Computed values

compound; space group; system; functional; magnesium–oxygen distance for the 2 closest oxygen neighbors [Å]; Mg–O distance (3rd to 6th nearest O atoms) [Å]
rutile SnO₂; P4₂/mnm, tetragonal; Mg-for-Sn substitution (Mg(Sn)), defect charge -1, spin magnetic moment 1 μB; r2SCAN; 2.06; 2.08